DFT results

We ran r2SCAN meta-GGA on LaYAg₂ (Amm2) and found that its mass density is 6.892 g/cm3, its mean nearest-neighbor separation is 3.055 Å, its lattice parameter a is 4.881 Å, its lattice parameter b is 3.905 Å, its c-axis length is 11.21 Å and its average nearest-neighbor distance at the 9-coordinate Ag site is 3.137 Å.
When Zn₂As₂O₇ (zinc pyroarsenate) (C2/c) is calculated with r2SCAN meta-GGA, the mass density is 4.792 g/cm3, the mean nearest-neighbor separation is 1.725 Å, the lattice parameter a is 7.065 Å, the lattice parameter b is 8.388 Å, the c-axis length is 9.681 Å and the conventional unit cell angle β is 108.4 deg.
We ran r2SCAN meta-GGA on Cd₂MgSTe₂ (P3m1) and found that its mass density is 4.749 g/cm3, its mean nearest-neighbor separation is 2.673 Å, its lattice parameter a is 4.451 Å, its c-axis length is 10.93 Å and its average nearest-neighbor distance at the 4-coordinate Mg site is 2.765 Å.
When SrAg₂AlGe (Imm2) is calculated with r2SCAN meta-GGA, the mass density is 6.160 g/cm3, the mean nearest-neighbor separation is 2.761 Å, the lattice parameter a is 4.209 Å, the lattice parameter b is 4.440 Å, the c-axis length is 11.63 Å and the average nearest-neighbor distance at the 4-coordinate Al site is 2.687 Å.
When Ca₂PtPd (P4/mmm) is calculated with DFT (PBEsol), the mass density is 7.773 g/cm3, the mean nearest-neighbor separation is 2.981 Å, the lattice parameter a is 3.557 Å, the c-axis length is 6.445 Å and the average nearest-neighbor distance at the 12-coordinate Ca site is 3.121 Å.
When unstrained Sn (α, Fd-3m) is measured, the density is 5.8 g/cm³ (293 K). When alpha-tin (Fd3̄m) (ε_biax = +4.5% in the (001) plane) is calculated with r2SCAN meta-GGA, the mass density is 5.327 g/cm3, the mean nearest-neighbor separation is 2.891 Å, the shortest bond length from Sn to its first coordination sphere is 2.891 Å, the longest Sn bond length in the first coordination shell is 2.891 Å and the strain perpendicular to the (001) plane is -4.323 %.
When Ir₆Al₂B (Fm3̄m) is calculated with r2SCAN meta-GGA, the mass density is 16.61 g/cm3, the mean nearest-neighbor separation is 2.200 Å, the lattice parameter a is 7.869 Å and the d_avg (Ir site to first-shell neighbours) is 2.034 Å.
When IrGe (P213) is calculated with r2SCAN meta-GGA, the mass density is 15.12 g/cm3, the mean nearest-neighbor separation is 2.550 Å, the lattice parameter a is 4.882 Å and the average nearest-neighbor distance at the 13-coordinate Ir site is 2.813 Å.
We ran r2SCAN meta-GGA on Hf2ZrWN4 (P3m1) and found that its mass density is 12.64 g/cm3, its mean nearest-neighbor separation is 2.203 Å, its lattice parameter a is 3.058 Å, its c-axis length is 11.16 Å and its average nearest-neighbor distance at the 6-coordinate W site is 2.168 Å.
When CsZnSbBr₆ (P312) is calculated with r2SCAN meta-GGA, the mass density is 3.756 g/cm3, the mean nearest-neighbor separation is 2.766 Å, the lattice parameter a is 7.037 Å, the c-axis length is 8.240 Å and the Br–neighbour distance averaged over the 2 closest atoms is 2.727 Å.
As measured, SnO2 (P42/mnm) has a density of 6.85 g/cm³ (tetragonal, 298 K). When tetragonal rutile tin dioxide is calculated with r2SCAN meta-GGA, the mass density is 6.868 g/cm3, the mean nearest-neighbor separation is 2.062 Å and the Sn–neighbour distance averaged over the 6 closest atoms is 2.067 Å.
We ran r2SCAN meta-GGA on Ga₂Sb (P6₃/mmc) and found that its mass density is 6.594 g/cm3, its mean nearest-neighbor separation is 2.937 Å, its lattice parameter a is 4.994 Å, its c-axis length is 6.090 Å and its Ga–neighbour distance averaged over the 11 closest atoms is 3.170 Å.
We ran DFT (PBEsol) on Sr8Pt2PdAu (P-1) and found that its mass density is 5.040 g/cm3, its mean nearest-neighbor separation is 2.969 Å, its lattice parameter a is 8.231 Å, its lattice parameter b is 8.235 Å, its c-axis length is 8.705 Å and its Pd–neighbour distance averaged over the 6 closest atoms is 2.999 Å.
We ran r2SCAN meta-GGA on K₃NaC₄N₄ (Fmm2) and found that its mass density is 1.625 g/cm3, its mean nearest-neighbor separation is 1.705 Å, its lattice parameter a is 8.332 Å, its lattice parameter b is 12.33 Å, its c-axis length is 9.725 Å and its Na–neighbour distance averaged over the 8 closest atoms is 2.793 Å.
When KLi6PO6 (R-3m) is calculated with r2SCAN meta-GGA, the mass density is 2.866 g/cm3, the mean nearest-neighbor separation is 1.887 Å, the lattice parameter a is 7.857 Å, the c-axis length is 6.755 Å and the average nearest-neighbor distance at the 6-coordinate P site is 1.767 Å.
When V₃Cr (Fm3̄m) is calculated with r2SCAN meta-GGA, the mass density is 6.707 g/cm3, the mean nearest-neighbor separation is 2.544 Å, the lattice parameter a is 5.876 Å, the V–neighbour distance averaged over the 8 closest atoms is 2.544 Å and the Cr–neighbour distance averaged over the 8 closest atoms is 2.544 Å.
We ran r2SCAN meta-GGA on In3AlPSb3 (Amm2) and found that its mass density is 5.105 g/cm3, its mean nearest-neighbor separation is 2.625 Å, its lattice parameter a is 4.447 Å, its lattice parameter b is 8.910 Å, its c-axis length is 12.60 Å and its average nearest-neighbor distance at the 4-coordinate P site is 2.612 Å.
We ran DFT (PBEsol) on CrRe₃Fe₂Al₂ (Fmmm) and found that its mass density is 12.57 g/cm3, its mean nearest-neighbor separation is 2.537 Å, its lattice parameter a is 5.956 Å, its lattice parameter b is 8.217 Å, its c-axis length is 8.380 Å and its Cr–neighbour distance averaged over the 14 closest atoms is 2.723 Å.
We ran r2SCAN meta-GGA on VTa₂Nb₂ (C2/m) and found that its mass density is 11.59 g/cm3, its mean nearest-neighbor separation is 2.751 Å, its lattice parameter a is 13.29 Å, its lattice parameter b is 4.582 Å, its c-axis length is 2.846 Å and its conventional unit cell angle β is 98.04 deg.
We ran r2SCAN meta-GGA on KNaCdS₂ (I4̄m2) and found that its mass density is 3.090 g/cm3, its mean nearest-neighbor separation is 2.830 Å, its lattice parameter a is 4.325 Å, its c-axis length is 13.71 Å and its average nearest-neighbor distance at the 4-coordinate S site is 2.634 Å.
We ran r2SCAN meta-GGA on Ta3NbAsN3 (Cm) and found that its mass density is 12.56 g/cm3, its mean nearest-neighbor separation is 2.271 Å, its lattice parameter a is 11.13 Å, its lattice parameter b is 2.974 Å, its c-axis length is 6.258 Å and its conventional unit cell angle β is 106.0 deg.
When SrSnBr6 (Fm-3m) is calculated with HSE06 hybrid DFT, the mass density is 3.156 g/cm3, the mean nearest-neighbor separation is 2.661 Å, the lattice parameter a is 11.30 Å and the d_avg (Br site to first-shell neighbours) is 2.606 Å.
When LaZn₃ (Pmmn) is calculated with r2SCAN meta-GGA, the mass density is 6.696 g/cm3, the mean nearest-neighbor separation is 2.742 Å, the lattice parameter a is 4.280 Å, the lattice parameter b is 6.503 Å, the c-axis length is 5.971 Å and the d_avg (Zn site to first-shell neighbours) is 2.887 Å.
When HgZn₄Te₃S₂ (P1) is calculated with DFT (PBEsol), the mass density is 6.007 g/cm3, the mean nearest-neighbor separation is 2.446 Å, the lattice parameter a is 5.866 Å, the lattice parameter b is 7.132 Å, the c-axis length is 7.195 Å and the S–neighbour distance averaged over the 4 closest atoms is 2.379 Å.